First-principles data

Task: estimate the DFT-r2SCAN result for an O atom (of a hydroxyl; neighbours In at 2.27 Å (which has 5 O), In at 2.30 Å (4 O), In at 2.31 Å (5 O); H at 0.985 Å; 0.99 Å from the defect) at an O vacancy holding two H (charge +2; as one H on metal and a hydroxyl; the missing O was bonded to 3 In; nearest metals In at 2.2 Å, In at 2.3 Å, In at 2.4 Å, In at 3.2 Å and In at 3.2 Å) in amorphous In2O3 (remark: not checked against measurements; a learned potential made the glass; without the cell's charged background, about 0.2 eV higher per unit of positive charge; with the core hole its sign may differ).
Answer: initial-state chemical shift of the O 1s binding energy from its mean in the defect-free film 0.90 eV and initial-state O 1s core-level shift (CLS) from the same atom's binding energy in the pristine structure 1.52 eV